{"compound": "CrNi5", "space_group": "Cmmm, No. 65", "method": "r2SCAN+rVV10", "magnetization M [μB/atom]": 0.8}